Calculated properties

Within HSE06 on r2SCAN geometries, a Zn atom (bonded to 4 O and 1 H; to 4 O without the defect; 2.24 Å from the defect) at interstitial H (charge -1; as H on metal; nearest metals Zn at 1.6 Å, Ga at 2.0 Å, Zn at 2.2 Å, Zn at 2.8 Å and Ga at 2.9 Å) in amorphous InGaZnO₄ generated with a cooling rate of 3 K/ps (remark: such values missed their lab check; a learned potential made the glass; usually not the lowest form at this charge) is found to have a ⁶⁷Zn NMR quadrupolar coupling parameter C_Q of 33.4 MHz.